Computed values

The (130) face of Mg₁₀Sb₂Te₇ (#44) was studied in r2SCAN+rVV10 (remark: perhaps lowered by a distortion), where its γ_surf equals 0.54 J m⁻².